First-principles data

## Mo3S3Se5W (P1), neutral selenium vacancy (site 1 of 5), relative to the pure elements, supercell of 24 atoms
r²SCAN+D3(BJ) results
defect formation energy: 3.2 eV

## GeIrSe (P21)
OFR2 results
effective mass of electrons: 1.19 m₀

## NdS2Tl (R-3m)
r2SCAN meta-GGA results
net spin moment: 0.8 μB/atom

## NbNi2 (I4/mmm), neutral Nb vacancy, 27-atom cell, Ni-rich
GGA-PBEsol results
defect formation energy: 2.5 eV

## Hf3TiRu2 (Amm2)
r2SCAN meta-GGA results
ρ: 12.34 g/cc
average nearest-neighbor distance: 2.749 Å
a-axis lattice constant: 4.534 Å
unit-cell edge length b: 4.533 Å
unit-cell edge length c: 10.28 Å
mean interatomic distance between hafnium and its 14 nearest neighbouring atoms: 3.048 Å

## Se10Sn4Ta (P-3m1), arsenic substituting for selenium (site 2 of 5), substitution level 1/30
rVV10 results
ΔE_sub: 1.3 eV

## CN4Si2 (Aea2), rhodium substituting for silicon, 12.5% Rh substitution
B3PW91 results
remark: doubtful
calculated largest energy gap near the Fermi level: 1.685 eV

## Au4In2Sb (R-3m), (0001) surface plane, 13.2 Å thick layer
DFT-LDA results
average DOS within approximately ±0.2 eV of the Fermi level: 0.370 states/eV per atom

## Fe3GaNi4 (I4/mmm)
GGA-PBEsol results
transverse elastic wave velocity in the polycrystal: 3.158 km/s
θ_D from elastic constants: 472.9 K

## AgLiO4Sb2 (Pm)
GGA-PBEsol results
remark: doubtful: the cell and its end members may not have kept one structure
energy of mixing ΔE_mix (reference states: LiSbO2 and AgSbO2, both in space group P21/m): 7.136 meV/atom

## MgNi2Te3 (P6322)
MVS results
average DOS within approximately ±0.4 eV of the Fermi level: 0.562 states/eV per atom

## Ag4Bi3O4S4Sb (I4mm)
rev-vdW-DF2 results
remark: doubtful: the cell and its end members may not have kept one structure
energy of mixing ΔE_mix (reference states: AgBiOS and AgSbOS, both in space group P4/nmm): -5.979 meV/atom

## Cd2In2O5 (R3m), (11-20) surface plane, 3.5 Å thick layer
r²SCAN+D3(BJ) results
calculated smallest valence-to-conduction band gap at the same k-point: 1.304 eV

## A15 V3Au (Pm-3n), Ge substituting for V, 1 in 24
r2SCAN meta-GGA results
ΔE_sub: 0.0 eV

## FeNi2Pt3 (P-1)
r2SCAN meta-GGA results
volume per atom: 13 Å³/atom

## Ca2Cl2S (R-3m), nanosheet, 3-layer stack
sX-LDA results
calculated smallest valence-to-conduction band gap at the same k-point: 4.972 eV

## VSe5, sheet
GGA-PBEsol results
remark: doubtful
average DOS within approximately ±0.4 eV of the Fermi level: 0.305 states/eV per atom

## CoIrLa6 (R-3)
HISS results
calculated band-gap energy: 0.0 eV

## CuNi2S5Te (Cm)
SG4 results
remark: doubtful: it includes the strain energy of another functional's geometry
energy of mixing ΔE_mix (reference states: Ni2CuTe6 and Ni2CuS6, both in space group C2/m): 44.71 meV/atom

## YIr4Ga6 (I-42m), (001) surface, 9.2 Å film
r²SCAN+SOC results
work function Φ: 4.7 eV

## RhSb2Zr6 (P31m), neutral antimony vacancy, relative to the pure elements, supercell of 27 atoms
HSE06 hybrid DFT results
remark: doubtful: it includes the strain energy of another functional's geometry
defect formation energy: 4.9 eV

## MoPtSe6V (Cm), nanosheet, 1 monolayer
r²SCAN+rVV10+SOC results
formation energy per atom: -0.5 eV/atom

## HRbS (Cmcm), (100) surface plane, 7.3 Å thick layer
HSE06 hybrid DFT results
surface formation energy: 0.1 J/m2

## Pt2Ru (I4/mmm), neutral interstitial hydrogen, periodic cell with 27 atoms
HSE06 hybrid DFT results
average DOS within approximately ±0.4 eV of the Fermi level: 0.912 states/eV per atom

## PdNiCuSn (I-4m2), Bi substituting for Sn, 1 in 8
r2SCAN meta-GGA results
a-axis lattice constant: 3.950 Å
unit-cell edge length c: 7.360 Å
average nearest-neighbor distance at the 12-coordinate dopant site: 2.778 Å
relative change in volume per atom: 1.173 %

## PtAu3In2 (C2/m), (100) surface, 6.3 Å film
r2SCAN meta-GGA results
average DOS within approximately ±0.2 eV of the Fermi level: 0.306 states/eV per atom

## FPRaZn (P4/nmm), (100) surface plane, 8.3 Å thick layer
HSE06 hybrid DFT results
average nearest-neighbor distance: 2.510 Å
height difference between the highest and lowest nuclei in the film: 6.641 Å
shortest interatomic distance: 2.346 Å

## AlAs3In2 (P63mc), (10-10) surface plane, 10.9 Å thick layer
GGA-PBEsol results
E_vac − E_VBM: 4.9 eV

## Ag2AlY3 (P-3m1), (10-10) surface plane, 4.4 Å thick layer
GGA-PBEsol results
average DOS within approximately ±0.2 eV of the Fermi level: 1.121 states/eV per atom

## Hf4N5Ti (I4/m), (100) surface plane, 3.5 Å thick layer
r2SCAN meta-GGA results
average nearest-neighbor distance: 2.077 Å
height difference between the highest and lowest nuclei in the film: 3.041 Å
shortest interatomic distance: 2.034 Å

## K3PtH5 (P4/mbm), Au substituting for Pt, 1 in 4
MACE-MPA-0 (machine-learned potential) results
ΔE_sub: 1.5 eV

## CsNa2CuO2 (I4/mmm), neutral Cs vacancy, 30-atom cell
HSE06 hybrid DFT results
calculated largest energy gap near the Fermi level: 2.834 eV
calculated E_gap (HOMO-LUMO): 0.000 eV
total spin magnetic moment of the cell: 1 μB
highest spin magnetic moment among all atomic sites: 0.103 μB